DFT results

## BaIr2B2 in I4/mmm
MS2 results
near-Fermi-level density of states (DOS, window half-width ≈ 0.2 eV): 0.243 states/eV per atom

## Zn5In2S8 in I-4m2, -0.8% uniaxial strain along [110]
PBEsol results
mh* (harmonic average over directions): 0.477 mₑ
energy relative to the unstrained structure: 0.211 meV/atom
uniaxial stress (tension positive): -0.345 GPa

## Hf4Ru5Zn in P4/mmm
r2SCAN results
near-Fermi-level density of states (DOS, window half-width ≈ 0.2 eV): 0.329 states/eV per atom

## Ge3Si4C3 in Cm, under biaxial strain of +1.5% in the (100) plane
GFN1-xTB (tight binding) results
V/N: 15.8 Å³ per atom

## TiTaFeCo in F-43m, under biaxial strain of -2% in the (001) plane
LDA results
remark: doubtful
magnetocrystalline anisotropy energy (positive for an easy axis): -0.027 meV/atom
magneto-crystalline anisotropy energy (MAE) per volume (positive values favour an easy axis): -0.336 MJ/m³
μ_orb of the most magnetic element: 0.031 μB
energy relative to the unstrained structure: 3.496 meV/atom
average in-plane stress (tensile positive): -1.527 GPa

## tetragonal perovskite barium titanate
PBEsol results
computed min. direct gap: 2.167 eV
observed: smallest direct gap 3.05 eV (298 K, optical absorption)

## PdSeBr in C2/m, on the lattice of PdSBr
TASK results
remark: doubtful
mh* (harmonic average over directions): 1.333 mₑ

## Zr3Mn2Cu in Cmmm
PET-OMat-S (machine-learned potential) results
lowest optical-branch frequency at the BZ center (negative for an imaginary mode): 75.75 1/cm

## In2Ge3S3Te3 in R3m
MS1 results
near-Fermi-level density of states (DOS, window half-width ≈ 0.4 eV): 0.216 states/eV per atom

## Sr6AgPt in P-3
PET-OMat-S (machine-learned potential) results
V/N: 45.1 Å³ per atom

## ordered Si0.2Ge0.8 in R-3m, under biaxial strain of -1% in the (11-20) plane
Tersoff (force field) results
energy relative to the unstrained structure: 2.564 meV/atom
average in-plane stress (tensile positive): -1.914 GPa

## Co3RuAl2 in Cm, lattice fixed to that of Co3NiAl2
PBEsol results
magnetic moment: 0.11 μ_B/atom

## Ni4Ga3Ge in R3
r2SCAN results
computed energy band gap: 0.00 eV

## Al4GaP5 in I-4
mBJ results
mh* (harmonic average over directions): 0.393 mₑ

## Co3Ni3Cu in Cm
PBEsol+DMFT results
computed energy band gap: 0.00 eV

## La2GeBr2 in P-3m1, +2.25% shear deformation between [1-100] and [11-20]
LDA results
computed energy band gap: 0.26 eV